Calculated properties

formula; symmetry; method; ΔHf [eV/atom]
orthorhombic Al4NiPtAgIr; Pmmm; PET-OMat-S (machine-learned potential); -0.6